Simulation summary

* V_O with added N near the a-Al2O3/a-InGaZn4O7 interface, 0.2 Å into the amorphous Al2O3 from interface 1: HSE06 (remark: one site in one model; includes a wider rearrangement of the stack; this method missed its lab check) E_t − E_v (+2/+1), a-InGaZn4O7 1.25 eV
* near-interfacial V_O in an amorphous HfO2/InGaZn4O7 bilayer, both layers amorphous, 6.6 Å into the amorphous InGaZn4O7 from interface 2, at a site bonded to 1 Ga + 1 In + 2 Zn: TASK (remark: one site in one model; the glass itself may hold the carrier; a lower structure may be missing; the same calculation in HSE06 missed its lab check) E_t − E_v (+2/0), a-InGaZn4O7 1.67 eV